formula & case & theory & remark & s-projected atomic spin population (PAW sphere) [electrons] & p spin population ρ$_{p}$ inside the atom's PAW sphere [electrons] \\
\hline
a-InGaZnO$_{4}$ cooled at a rate of 270 × 10¹² K/s & O atom (neighbours Ga at 1.87 Å (which has 4 O), Zn at 1.94 Å (3 O), In at 2.11 Å (4 O); 2.48 Å from the defect) at an O vacancy holding one H (charge 0; as H on metal; the missing O was bonded to 2 In and 2 Zn; nearest metals Zn at 1.7 Å, Zn at 1.7 Å, In at 2.7 Å, Ga at 3.0 Å and In at 3.2 Å) & LAK on r2SCAN geometries & a learned potential made the glass; the structure isn't a minimum in HSE06; it may ionize in a larger cell; this form is never the stable one in HSE06 & 0.006 & 0.064 \\